Mn_5 cluster on uncovered β-Mo2N(001) | DFT (PBEsol) (remark: the same calculation in r2SCAN+rVV10 missed its lab check; reactions weren't searched for, so a lower one may exist) | energy of the surface-bond-breaking configuration relative to the lowest-energy intact configuration: -0.39 eV
Fe_3 cluster on 1L-MoSe2 | r2SCAN+rVV10 (remark: this method missed its lab check; reactions weren't searched for, so a lower one may exist) | energy of the surface-bond-breaking configuration relative to the lowest-energy intact configuration: -3.15 eV
a 4-atom Zn cluster on Mo(110), with half a layer of O in threefold hollows (2×1) | r2SCAN+rVV10 (remark: this method missed its lab check; reactions weren't searched for, so a lower one may exist) | energy of the surface-bond-breaking configuration relative to the lowest-energy intact configuration: -0.60 eV
IrO2(110)-supported Mo_4 cluster (bare support) | r2SCAN+rVV10 (remark: the thin slab distorts; this method missed its lab check; reactions weren't searched for, so a lower one may exist) | energy of the surface-bond-breaking configuration relative to the lowest-energy intact configuration: -0.80 eV
tungsten cluster (n = 3) on a bare alpha-phase MoO3(010) substrate | r2SCAN+rVV10 (remark: this method missed its lab check; reactions weren't searched for, so a lower one may exist) | energy of the surface-bond-breaking configuration relative to the lowest-energy intact configuration: -0.51 eV
Pd ad-cluster of 4 atoms on Ag(111) | r2SCAN+rVV10 (remark: this method missed its lab check; reactions weren't searched for, so a lower one may exist) | energy of the surface-bond-breaking configuration relative to the lowest-energy intact configuration: -0.33 eV